First-principles data

compound, space group, method, result
Au₂Cs₂PaTe₄, "C2/m, monoclinic", r2SCAN+rVV10, electron effective mass m_e* along the b direction 3.6 m_e; electron effective mass in a direction tilted 5 degrees from the c axis 12 m_e
CdF₆HgNa, "Pc, monoclinic", r2SCAN, effective mass of electrons at an angle of 19° to [101̄] 11 m_e
P₁₀Sr₁₁, "Immm, orthorhombic", r2SCAN+rVV10, electron effective mass m_e* along the b direction 0.39 m_e; effective mass of electrons along the crystallographic a axis 0.80 m_e
CdCl₁₄Fe, "P1, triclinic", r2SCAN+rVV10, [11̄0]-direction electron mass 31 m_e
Dy₂O₅V, "P2₁/c, monoclinic", r2SCAN+U, electron effective mass m_e* along the b direction 2.8 m_e; effective mass of electrons at an angle of 2° to [101] 24 m_e; effective mass of electrons at an angle of 20° to [101̄] 29 m_e
AlCsP₂S₄Se₃, "C2, monoclinic", r2SCAN+rVV10, effective electron mass at 15° to the a* axis 0.68 m_e; electron effective mass m_e* along the b direction 1.3 m_e; electron effective mass in a direction tilted 15 degrees from the c axis 3.0 m_e
AgBaO₈S₂, "C2/m, monoclinic", r2SCAN, electron effective mass m_e* along the b direction 2.3 m_e; effective mass of electrons at an angle of 8° to [101] 26 m_e
Br₅Cl₂Hg₂Rb₃, "I4/mmm, tetragonal", r2SCAN+rVV10, effective mass of electrons in the (001) plane 0.26 m_e; electron effective mass m_e* along the c direction 2.5 m_e
BiFeO3, Pm, r2SCAN+U, electron effective mass m_e* along the b direction 0.38 m_e; effective electron mass at 5° to the a* axis 0.40 m_e; electron effective mass in a direction tilted 5 degrees from the c axis 0.46 m_e
As₃Ru, "P1̄, triclinic", r2SCAN, effective mass of electrons at an angle of 18° to [110] 0.25 m_e; effective mass of electrons at an angle of 21° to [011] 0.79 m_e; effective mass of electrons at an angle of 11° to [101] 0.88 m_e
AgAlO₆Si₂, "C2/c, monoclinic", r2SCAN, electron effective mass in a direction tilted 12 degrees from the perpendicular to the ab plane 0.54 m_e; electron effective mass m_e* along the b direction 0.66 m_e; electron effective mass at 12° from the a axis 0.69 m_e
KO₇P₂Yb, "P2₁/c, monoclinic", r2SCAN, electron effective mass m_e* along the b direction 22 m_e
O₇RaRb₂Ta₂, "I4/mmm, tetragonal", r2SCAN, effective mass of electrons in the (001) plane 0.33 m_e
As₄Ca₃Ga₂, "C2/c, monoclinic", r2SCAN, electron effective mass m_e* along the b direction 0.38 m_e; electron effective mass perpendicular to the bc plane 0.50 m_e; electron effective mass m_e* along the c direction 0.61 m_e
CaLa2PdO6, P21/c, r2SCAN, electron effective mass m_e* along the b direction 1.9 m_e; electron effective mass at 15° from the a axis 2.8 m_e; electron effective mass in a direction tilted 15 degrees from the perpendicular to the ab plane 3.0 m_e
Cl₈In₂Mg₃, "C2/m, monoclinic", r2SCAN+rVV10, electron effective mass m_e* along the b direction 1.6 m_e; electron effective mass in a direction tilted 23 degrees from the perpendicular to the ab plane 2.0 m_e; effective mass of electrons at an angle of 3° to [101̄] 3.7 m_e